Task: estimate the DFT (r2SCAN) result for AgAu2Cd4 (space group #166).
Answer: position of the reflectivity dip 480 nm and reflectance at the dip 56 %

Task: estimate the DFT (r2SCAN) result for CaNiIn (space group #62).
Answer: position of the reflectivity dip 610 nm and reflectance at the dip 55 %

Task: estimate the DFT (r2SCAN) result for CaSc2Pd9 (space group #166).
Answer: position of the reflectivity dip 460 nm and reflectance at the dip 53 %

Task: estimate the r2SCAN+rVV10 result for Ba4Ge2Bi5 (space group #10).
Answer: position of the reflectivity dip 720 nm and reflectance at the dip 42 %

Q: What does DFT (r2SCAN) give for CrMnFeGa (space group F-43m)?
A: The position of the reflectivity dip is 430 nm and the reflectance at the dip is 46 %.

Q: What does DFT (r2SCAN) give for Ca3Ag4Zn2 (space group #12)?
A: The position of the reflectivity dip is 680 nm and the reflectance at the dip is 69 %.

Task: estimate the DFT (r2SCAN) result for Bi3O3S (space group #148).
Answer: position of the reflectivity dip 610 nm and reflectance at the dip 17 %

Task: estimate the DFT (r2SCAN) result for Zr4NbNi5Sn5 (space group #160).
Answer: position of the reflectivity dip 480 nm and reflectance at the dip 48 %